Simulation summary

r²SCAN predicts that SnBi₂Te₄ (space group I4̄m2) has a mass density of 7.011 g/cc, an average nearest-neighbor distance of 3.136 Å, a cell length a of 6.295 Å, a lattice constant c of 12.52 Å and a mean distance d_avg of the 6 nearest atoms from the Bi site of 3.144 Å. In the lab, SnBi2Te4 (trigonal, R-3m) shows a density of 7.49 g/cm³ (calculated from lattice parameters).
r²SCAN gives Ba₂CuFe₂O₅ (space group Immm) a largest on-site spin moment of 3.610 Bohr magnetons.